Crystal & Symmetry & Case & Method & Remark & Result \\
\hline
β-Si3N4(0001) with 6.0 NH2 and 6.0 NH per nm² & - & etch step (*N)2(*NH)Si(CH3) + H2O(g) → (*N)2Si(CH3)(OH)···*NH2 (H2O adding across the Si-N back bond (to *NH)), 1.50 nm² cell & HSE06-D3(BJ)//r2SCAN+rVV10 & r2SCAN+rVV10 missed its lab check on barriers & energy barrier from the adsorbed reactants to the transition state 2.20 eV; ΔETS vs. isolated reactants 1.71 eV; reverse barrier 0.51 eV \\
the first transition state in the aqueous cleavage of the Si-O bond of SiH(OH)2-OSiH3 (a cluster model of hydrogen silsesquioxane) by H3PO4 & - & 3 further explicit waters, etchant at 1 mol/L, associative path; at this point: Si-O forms & ωB97M-V/SMD//B3LYP-D4 & - & bond order (Wiberg) of the Si–O linkage to the departing fragment 0.73; intrinsic atomic orbital partial charge on the central silicon atom 1.65 e; IAO charge q(O) of the leaving atom -1.02 e; Wiberg index for the partially formed Si-O bond 0.23 \\
La3GaBr3 & Pm-3m, #221 & at the r2SCAN equilibrium geometry & r2SCAN with spin–orbit coupling & without dispersion, so weakly bound layers or chains may lie too far apart & ⟨vF⟩ 5.51 ×10⁵ m/s \\
aqueous conversion of [Bi(H3SiO4)(H2O)7]²⁺ (dodecahedral, singlet, ligand bound by 1 O, protonated at O ×3) to [Bi(H3SiO4)(H2O)5]²⁺ (pentagonal pyramidal, singlet, ligand bound by 1 O, protonated at O ×3) & - & balanced by liquid water; ligand, in any protonation state: silicate & PBE0-D3(BJ)/SMD//B3LYP-D4 with no outer waters & not checked against measurements & standard Gibbs energy change at 25 °C -6.3 kJ mol⁻¹ \\
amorphous In-Ga-Zn oxide (In:Ga:Zn = 3:1:1) & - & In atom (bonded to 5 O; to 6 O without the defect; 2.39 Å from the defect) at an O vacancy (charge +2; the missing O was bonded to 2 In, 1 Ga and 1 Zn; nearest metals Zn at 2.1 Å, In at 2.4 Å, Ga at 2.5 Å, In at 2.7 Å and Zn at 3.3 Å) & r2SCAN & such values missed their lab check, which had only other elements; a learned potential made the glass; includes a lasting rearrangement of the glass & ¹¹⁵In NMR quadrupolar coupling parameter C_Q -157 MHz; electric-field-gradient (EFG) asymmetry η 0.84 \\
gaseous Mn(OH)(CO)3 & - & name: tricarbonyl(hydroxo)manganese & binary-encounter-Bethe (BEB) theory on Hartree-Fock orbitals with an ωB97M-V threshold & not checked against measurements; its ionization threshold is unsure; Hartree-Fock's electronic state may differ from DFT's & total electron-impact ionization cross section at 70 eV 11.6 Å²; total electron-impact ionization cross section at 100 eV 12.2 Å²; total electron-impact ionization cross section at 200 eV 11.0 Å²; total electron-impact ionization cross section at 500 eV 7.12 Å²; total electron-impact ionization cross section at 1000 eV 4.50 Å² \\
cyclo[C(O)CCCHCHCHCHCH] adsorbed on Cu(111) & - & - & rev-vdW-DF2 & this method missed its lab check & formation energy taking H2O(g), CH4(g) and H2(g) as reference states 11.60 eV \\
Nb(110) with 0.8 F/nm² on the terrace & - & etch step *NbF4 + *F → NbF5(g) (the Nb is an adatom, and takes F from the terrace), 1.23 nm² surface cell & RPBE//r2SCAN+rVV10 & not checked against measurements; other bonds change too & reaction energy with the separated products as the final state 1.96 eV; E_rxn to the adsorbed product state 0.11 eV; desorption energy of the volatile product 1.85 eV \\
bond-breaking step that turns adsorbed SiHI2 into adsorbed SiI2 plus hydrogen adatom on Co/Si-terminated CoSi(100) & - & - & RPBE//rev-vdW-DF2 & - & activation barrier relative to the adsorbed reactant 0.03 eV \\
bare W(110) versus amorphous Si3N4 with 4.3 NH2 and 4.3 NH per nm² & - & initial uptake of trichloro(cyclopentadienyl)hafnium after the inhibitor bis(dimethylamino)dimethylsilane (100 Pa; a full layer wherever it stays), P_prec = 10 Pa & transition-state theory on optB88-vdW//r2SCAN+rVV10 (no better than guessing on published processes) & r2SCAN+rVV10 missed its lab check on sticking probabilities; first steps on ideal surfaces, not a film's selectivity; one patch of a glass that a learned potential made; the slab has a lower form; this approach missed its lab check on selectivity; uptake on W(110) may be too high & log10 uptake rate on W(110) minus log10 uptake rate on Si3N4 at 250 °C -13.1; log10 uptake rate on W(110) minus log10 uptake rate on Si3N4 at 350 °C -10.7 \\
slab model of the orthorhombic Pca21 ZrO2 (011) surface (free-standing, 8 cation layers) & - & polar axis ∥ c, biaxial strain ε = -3%, 1 × (OH⁻ on the +P face, H⁺ on the −P face) added per 36 Å² surface cell & HSE06 on r2SCAN+rVV10 geometries & this method missed its lab check; it may have no barrier to the lower form; sensitive to the arrangement of H; only metastable; the k-mesh can miss a band edge & ionization energy from the bulk VBM at the positive polar surface 8.09 eV; IE from the bulk valence band edge (P⁻ face) 6.85 eV \\
dried amorphous SiO2 surface with strained, exposed Si and a free OH density of 1.4 nm⁻² & - & surface O atom (bonded to H and Si, and to Hf of the adsorbate; 0.2 Å above the adsorbate-free surface's top heavy atom) beside reacted HfF4 (split into F2Hf (on O) and 2 × F (on Si)), at a coverage of 0.69/nm² & HSE06 ΔSCF on r2SCAN+rVV10 geometries & its lab check passed, but had no case like this; one small patch, and a learned potential made the glass; the surface is metastable, as it has a lower form; other products may be lower & O 1s core-electron binding energy (CEBE) from the adsorbate-free substrate's vacuum level on a scale anchored to one measured line 539.72 eV; O 1s binding energy shift relative to the substrate peak 1.56 eV \\
Al,Y-codoped polar orthorhombic (Pca2_1) HfO2 with Al on 6.25% and Y on 6.25% of the cation sites and compensating vacancies on 3.12% of the O sites & - & unstressed, disorder represented by a single Hf28Al2Y2O62 quasirandom cell & PBEsol & not checked against measurements; the polar phase is strongly distorted; uncertain, as one strain is very soft & Hill average of the bulk modulus, KH 126 GPa; modulus of rigidity (Hill average) 39 GPa \\
the reaction Ta(NH3)I2* → Ta(NH2)(HI)I* on N-terminated ε-TaN(10-11) & - & - & RPBE//rev-vdW-DF2 & this method puts whole depositions too far uphill & reaction energy relative to isolated adsorbed species, without coadsorbate interactions 1.36 eV \\
N occupying the oxygen site in amorphous 2:1:1 In-Ga-Zn oxide & - & in place of an O atom that was bonded to two Zn (1.92, 2.02 Å) and two In (2.09, 2.15 Å) & r2SCAN & a learned potential made the glass; not checked against measurements, and a related check on crystals missed; one site in one model & E(1−/1+) - E_VBM 0.51 eV \\
otherwise bare Ge(001)-(2×1) & - & reaction Cl* + H* → HCl(g) (recombinative desorption) at the two atoms of one dimer (Ge-Cl and Sn-H), 2.56 nm² surface cell & r2SCAN+rVV10 & - & ZPE correction to the barrier -0.08 eV; ΔE_ZPE of the reaction, with the products at infinite separation -0.03 eV \\